When BiY3Te2 (space group Immm) (temperature: 1200) is calculated with PET-MAD, the spread in axial thermal expansivity (largest minus smallest) from 300 to 1200 K, by molecular dynamics with a foundation-model potential is 1.8 ppm/K.
When LaPd6As4 (space group P-6m2) (temperature: 1200) is calculated with PET-MAD, the spread in axial thermal expansivity (largest minus smallest) from 300 to 1200 K, by molecular dynamics with a foundation-model potential is 0.9 ppm/K.
When Sn2FeLa6 (space group Fm-3m) (temperature: 1200) is calculated with PET-MAD, the spread in axial thermal expansivity (largest minus smallest) from 300 to 1200 K, by molecular dynamics with a foundation-model potential is 0.0 ppm/K.